r2SCAN meta-GGA run on PdZn3 (C2/m), neutral Pd-site vacancy (V_Pd), 32-atom simulation cell finished: mean outward shift of the defect site's first shell of neighbours = -0.034 Å, largest shift of a host atom = 0.055 Å
r2SCAN meta-GGA run on Ca2Ni3ZnSi4 (P-4m2), neutral Si vacancy (site 3 of 3), 30-atom cell finished: mean outward shift of the defect site's first shell of neighbours = -0.025 Å, largest shift of a host atom = 0.462 Å
r2SCAN meta-GGA run on MgBeZn2Te4 (P3m1), neutral Zn vacancy (site 2 of 2), 32-atom cell finished: mean outward shift of the defect site's first shell of neighbours = -0.130 Å, largest shift of a host atom = 0.234 Å
r2SCAN meta-GGA run on Ba2NiO4 (I4/mmm), neutral Ni vacancy, 35-atom cell finished: mean outward shift of the defect site's first shell of neighbours = 0.261 Å, largest shift of a host atom = 0.434 Å
r2SCAN meta-GGA run on RuCoNi2Si8 (I4/mmm), neutral Si vacancy (site 1 of 2), 24-atom cell finished: mean outward shift of the defect site's first shell of neighbours = -0.012 Å, largest shift of a host atom = 0.185 Å
r2SCAN meta-GGA run on ordered LaZn2Sn0.5Ge1.5 (P-4m2), neutral Zn-site vacancy (V_Zn) (site 3 of 3), 30-atom simulation cell finished: mean outward shift of the defect site's first shell of neighbours = -0.192 Å, largest shift of a host atom = 0.339 Å
r2SCAN meta-GGA run on CGeSi (P-3m1), neutral antisite Si on the C sublattice (Si_C), 24-atom simulation cell (remark: doubtful: the result may have an error that comes from the set-up or the analysis) finished: mean outward shift of the defect site's first shell of neighbours = 0.286 Å
HSE06 hybrid DFT run on CuNaS (P63/mmc), neutral antisite Na on the Cu sublattice (Na_Cu), 24-atom simulation cell finished: mean outward shift of the defect site's first shell of neighbours = 0.144 Å, largest shift of a host atom = 0.144 Å